{"formula": "Ba3MnNb2O9", "sg": "P-3m1", "xc": "r2SCAN+U", "barium phonon band centre [1/cm]": 101, "manganese phonon band centre [1/cm]": 193, "niobium phonon band centre [1/cm]": 251, "oxygen phonon band centre [1/cm]": 375}
{"formula": "hexagonal elpasolite Cs2NaAlF6", "sg": "R-3m", "xc": "r2SCAN", "cesium phonon band centre [1/cm]": 72, "sodium phonon band centre [1/cm]": 203, "aluminum phonon band centre [1/cm]": 450, "fluorine phonon band centre [1/cm]": 284}
{"formula": "Ba₂Cu(PO₄)₂", "sg": "C2/m, #12", "xc": "r2SCAN", "barium phonon band centre [1/cm]": 104, "copper phonon band centre [1/cm]": 215, "phosphorus phonon band centre [1/cm]": 633, "oxygen phonon band centre [1/cm]": 488}
{"formula": "Y₂HfO₅", "sg": "Pnma, #62", "xc": "r2SCAN", "yttrium phonon band centre [1/cm]": 183, "hafnium phonon band centre [1/cm]": 182, "oxygen phonon band centre [1/cm]": 425}